Simulation summary

HISS gives Y6Co4NiPd (No. 139) (+1.2% [100] uniaxial strain) an atomic volume of 21.1 Å³/atom. r2SCAN+D3(BJ) predicts that ZrPt2S2Se4 (No. 8) has an atomic volume of 21.9 Å³/atom. MVS predicts that BaSrSc2Te6 (Cm) (remark: doubtful) has a CBM effective mass of 0.85 m_0. OFR2 predicts that Mg2Sc2Cu (No. 139) (-1% [100] uniaxial strain) has a D(E) averaged from about 0.2 eV below to about 0.2 eV above EF of 0.726 states/eV per atom. r2SCAN-L gives V3Mo2 (No. 69) an atomic volume of 14.2 Å³/atom. PBEsol+SOC gives rock-salt GaN (Fm-3m) a theoretical band gap of 0.55 eV. As measured, GaN (P63mc) has a band gap of 3.39 eV (bulk). rev-vdW-DF2 predicts that Pd4Ge (No. 10) has a D(E) averaged from about 0.4 eV below to about 0.4 eV above EF of 0.512 states/eV per atom. AM05 gives ZrNiCuSi2 (No. 119) a theoretical band gap of 0.00 eV.